DFT results

Q: What does ωB97X-D3(BJ) give for the gas-phase reaction Al(CH3CH(CH3)O)(CH3)2 + Si(OH)(OSiH3)3 → Al(OSi(OSiH3)3)(CH3CH(CH3)O)(CH3) + CH4 (second reactant: a molecular model of a lone silanol; surface modeled: silica)?
A: The Al-C distance (reacting bond in the first reactant) is 1.95 Å, the Al-C Mayer bond order (reacting bond in the first reactant) is 1.08, the Hirshfeld charge on the Al in the first reactant is 0.61 e, the H-O distance (reacting bond in the second reactant) is 0.96 Å and the H-O Mayer bond order (reacting bond in the second reactant) is 0.93.

Q: What does ωB97X-D3(BJ) give for the gas-phase reaction Al(CH3CH(CH3)O)(CH3)2 + cyclo[CH2SiH2CH2SiH2] → Al(CH2SiH2CH2SiH2CH3)(CH3CH(CH3)O)(CH3) (second reactant: a molecular model of a carbosilane ring of two Si; surface modeled: a low-k organosilicate)?
A: The Al-C distance (reacting bond in the first reactant) is 1.95 Å, the Al-C Mayer bond order (reacting bond in the first reactant) is 1.08, the Hirshfeld charge on the Al in the first reactant is 0.61 e, the Si-C distance (reacting bond in the second reactant) is 1.89 Å, the Si-C Mayer bond order (reacting bond in the second reactant) is 1.03 and the Hirshfeld charge on the Si at the reaction site in the second reactant is 0.34 e.